Crystal & Case & Theory & Remark & Result \\
\hline
interstitial H near the interface of SiO2 on relaxed Si0.25Ge0.75(001) & host a-SiO2, depth from interface 2: 1.5 Å, bonded neighbors: 1 O at q = +1, 1 Si at q = -1 & HSE06 & one site in one model; the H stays a proton, with its electrons on the stack's own atoms; this method missed its lab check & isotropic Si-29 hyperfine coupling of the atom with the most spin (charge state 0) -335.1 MHz \\
O vacancy near the o-HfO2(100)/a-SiO2 interface & 2-coordinated site (all Si) in amorphous SiO2, 3.0 Å away from interface 1 & HSE06 & one site in one model; this method missed its lab check & isotropic Si-29 hyperfine coupling of the atom with the most spin (charge state +1) -1168.0 MHz \\